| formula | system | theory | remark | post-adsorption work function φ [eV] |
|---|---|---|---|---|
| Si-terminated bare CoSi$_{2}$(111) surface (outermost trilayer Si-Co-Si) | intact adsorbed TiCl4, surface coverage 0.91 nm⁻² | r2SCAN on r2SCAN+rVV10 geometries | at best metastable, as a reacted form is lower | 5.40 |
| bare Cu(111) | intact adsorbed ZrI4, coverage 1.14 per nm² | r2SCAN on r2SCAN+rVV10 geometries | - | 4.36 |
| pristine Rh(111) | reacted W(CO)6 (split into C4O4W (on Rh) and 2 × CO (on Rh)), surface coverage 1.01 nm⁻² | r2SCAN on r2SCAN+rVV10 geometries | other products may be lower | 5.83 |
| bare (110) face of RuAl | adsorbed atomic N, surface coverage 1.00 nm⁻² | r2SCAN on r2SCAN+rVV10 geometries | - | 4.87 |
| clean (010) face of orthorhombic NiSi (Pnma, shortest axis b) | reacted SiCl4 (split into Cl3Si (on Ni and Si) and Cl (on Si)), surface coverage 0.89 nm⁻² | r2SCAN on r2SCAN+rVV10 geometries | the thin slab distorts; the surface is metastable, as it has a lower form; other products may be lower | 4.98 |
| pristine Ru(0001) | adsorbed product of the step W(CO)5* → W(CO)4* + CO* (earlier: W(CO)6 dissociates at its bond to CO), surface coverage 0.99 nm⁻² | r2SCAN on r2SCAN+rVV10 geometries | the product may have lower forms | 5.61 |
| bare W(110) | adsorbed atomic H, coverage 0.88 per nm² | r2SCAN on r2SCAN+rVV10 geometries | - | 4.88 |
| pristine Co(0001) | reacted XeF2 (split into Xe (with no bond to the surface) and 2 × F (on Co)), surface coverage 1.19 nm⁻² | r2SCAN on r2SCAN+rVV10 geometries | other products may be lower | 4.89 |
| Mo(110) surface with a 1/2 ML (2×1) oxygen overlayer in threefold sites | reacted trisilylamine (split into H6NSi3 (on Mo and O) and 3 × H (on Mo)), surface coverage 0.89 nm⁻² | r2SCAN on r2SCAN+rVV10 geometries | other products may be lower | 4.54 |
| bare Al(111) | intact adsorbed HfCl4, coverage 0.91 per nm² | r2SCAN on r2SCAN+rVV10 geometries | - | 4.95 |
| bare (110) face of NiAl | intact adsorbed O3, surface coverage 1.08 nm⁻² | r2SCAN on r2SCAN+rVV10 geometries | at best metastable, as a reacted form is lower | 5.09 |
| clean C54-TiSi$_{2}$(001) | intact adsorbed Si2H6, surface coverage 0.64 nm⁻² | r2SCAN on r2SCAN+rVV10 geometries | the thin slab distorts; the surface is metastable, as it has a lower form; partly dissociated, with a bond stretched by over 18%; at best metastable, as a reacted form is lower | 4.03 |
| TiN(111), with a full layer of O in the places of the next N, and H on one O in three | intact adsorbed hexafluoroacetylacetone (enol), coverage 1.08 per nm² | r2SCAN on r2SCAN+rVV10 geometries | an idealized termination; a bond of the surface opens | 5.06 |
| pristine Ir(111) | reacted NF3 (split into FN (on Ir) and 2 × F (on Ir)), surface coverage 0.98 nm⁻² | r2SCAN on r2SCAN+rVV10 geometries | other products may be lower | 6.36 |
| bare cubic TaN(100), distorted | reacted SiMe3Cl (split into C3H9Si (on Ta) and Cl (on Ta)), coverage 0.65 per nm² | r2SCAN on r2SCAN+rVV10 geometries | the thin slab distorts; the surface is metastable, as it has a lower form; other products may be lower | 3.75 |